DFT results

Within GGA-PBEsol, BaSrTi2O6 (Amm2) (remark: doubtful) is found to have a reciprocal of the direction-averaged inverse hole effective mass of 1.176 mₑ.

Zn$_{2}$SSe (Cm) (+1.8% shear, axes [001] and [010]) was studied in GGA-PBEsol, where its reciprocal of the direction-averaged inverse hole effective mass equals 0.359 mₑ, its strain energy equals 0.619 meV per atom and its shear stress equals 0.535 GPa.

Within LDA, SnGe$_{3}$Se$_{4}$ (Pm) (-0.75% (001) biaxial strain) is found to have a reciprocal of the direction-averaged inverse hole effective mass of 0.365 mₑ.

Within AM05, Sc2GeHfO7 (Cm) is found to have a reciprocal of the direction-averaged inverse hole effective mass of 3.145 mₑ.

BiAgKCsBr$_{6}$ (F$\bar{4}$3m) was studied in GLLB-SC, where its reciprocal of the direction-averaged inverse hole effective mass equals 0.395 mₑ.

Within GGA-PBE, SnTi$_{2}$Sr$_{2}$BaO$_{9}$ (P3m1) (+3% (11$\bar{2}$0) biaxial strain) (remark: doubtful) is found to have a reciprocal of the direction-averaged inverse hole effective mass of 1.290 mₑ.

AlInP$_{2}$ (Cm) was studied in GGA-PBEsol, where its reciprocal of the direction-averaged inverse hole effective mass equals 0.271 mₑ.

Within GGA-PBEsol, BiScCaTe$_{2}$Se$_{2}$ (P2/m) is found to have a reciprocal of the direction-averaged inverse hole effective mass of 0.387 mₑ.